Computed values

Crystal, System, Functional, Remark, Result
"methylated amorphous SiO2 (a model of SiOCH), with 2.8 Si-CH3 and 1.4 OH per nm²", "reaction C5H9O2* + H2 → tBuCOOH + H* at a full inhibitor layer of pivalic acid (bound by tBuCOOH + OH* → C5H9O2* + H2O; 0.7 per nm²), 1.45 nm² cell, gas at 10 Pa", transition-state theory on rev-vdW-DF2//r²SCAN+rVV10, r2SCAN+rVV10 missed its lab check on layers' densities and losses; one patch of a glass that a learned potential made; the slab may have a lower form, "Arrhenius activation energy at 250 °C, relative to the adsorbed state 1.72 eV; log10 of the rate constant from the adsorbed state in s⁻¹ at 250 °C -7.4; log10 of the backward rate constant (s⁻¹) at 250 °C 4.3; lg of the reactive collision probability at the surface at 250 °C -19.3"
OH-terminated amorphous Al2O3 (7.2 OH nm⁻²), "reaction [C5H7O2]* + Mo(PhEt)2 → [C5H7O2]Mo(PhEt)* + PhEt (Mo(PhEt)2 = bis(ethylbenzene)molybdenum) at a full inhibitor layer of acetylacetone (enol) (bound by Hacac + OH* → C5H7O2* + H2O; 3.6 per nm²), 1.11 nm² cell, gas at 10 Pa", transition-state theory on HSE06-D3(BJ)//r²SCAN+rVV10, "not checked against measurements; crowded by its periodic images; from a constrained structure, not a true saddle; one patch of a glass that a learned potential made; the slab has a lower form; the top may be a constrained point on the way into the layer; the true top may be higher; with estimated vibrations", "Arrhenius activation energy at 250 °C, relative to the adsorbed state 2.75 eV; log10 of the rate constant from the adsorbed state in s⁻¹ at 250 °C -14.3"
amorphous Si3N4 with 4.3 NH2 and 4.3 NH per 100 Å² of surface, "reaction Ge2H6 → Ge2H5* + H* (with the H going to the surface's N, opening one of the surface's Si-N bonds), 1.16 nm² cell, gas at 10 Pa", transition-state theory on ωB97M-V//r²SCAN+rVV10, r2SCAN+rVV10 missed its lab check on sticking probabilities; its edge-sharing tetrahedra may be unusually reactive; one patch of a glass that a learned potential made; the slab has a lower form; with estimated vibrations, "Arrhenius activation energy at 250 °C, relative to the adsorbed state 1.01 eV; log10 of the rate constant from the adsorbed state in s⁻¹ at 250 °C 3.1; log10 of the backward rate constant (s⁻¹) at 250 °C 8.3; log10 of the forward rate per site in s⁻¹ at 250 °C, ignoring the reverse reaction -4.2"
OH-terminated amorphous HfO2 (6.7 OH nm⁻²), "reaction O-H* + Ru(EtCp)(NC4H4) → O-Ru(EtCp)* + pyrrole (Ru(EtCp)(NC4H4) = (ethylcyclopentadienyl)(pyrrolyl)ruthenium), 1.19 nm² cell, gas at 10 Pa", transition-state theory on HSE06-D3(BJ)//r²SCAN+rVV10, r2SCAN+rVV10 missed its lab check on sticking probabilities; one patch of a glass that a learned potential made, "Arrhenius activation energy at 250 °C, relative to the adsorbed state 1.90 eV; log10 of the rate constant from the adsorbed state in s⁻¹ at 250 °C -5.9; log10 of the backward rate constant (s⁻¹) at 250 °C 12.6; lg of the reactive collision probability at the surface at 250 °C -5.7"
bare Ru(0001) surface, "reaction Ru(EtCp)2 → C14H17Ru* + H* (by C-H scission; Ru(EtCp)2 = bis(ethylcyclopentadienyl)ruthenium) at a full inhibitor layer of C6H6 (bound by C6H6 → C6H6*; 2.5 per nm²), 1.57 nm² cell, gas at 10 Pa", transition-state theory on rev-vdW-DF2//r²SCAN+rVV10, "not checked against measurements; includes a rearrangement of the surface; the inhibitors move aside, over an unknown barrier; with estimated vibrations", "Arrhenius activation energy at 250 °C, relative to the adsorbed state 1.48 eV; log10 of the rate constant from the adsorbed state in s⁻¹ at 250 °C -1.4; log10 of the backward rate constant (s⁻¹) at 250 °C 6.9; lg of the reactive collision probability at the surface at 250 °C -14.0"
bare W(110) surface, "reaction [C4H10O3P]H* + HfI4 → [C4H10O3P]HfI3* + HI at a full inhibitor layer of butylphosphonic acid (bound by BuPO3H2 → PC4H10O3* + ½ H2; 5.4 per nm²), 1.48 nm² cell, gas at 10 Pa", transition-state theory on r²SCAN+rVV10, "not checked against measurements; from a constrained structure, not a true saddle; with estimated vibrations", "Arrhenius activation energy at 250 °C, relative to the adsorbed state 4.33 eV; log10(A / s⁻¹) for the reaction from the adsorbed state at 250 °C 12.1; log10 of the rate constant from the adsorbed state in s⁻¹ at 250 °C -29.6; lg of the reactive collision probability at the surface at 250 °C -42.5"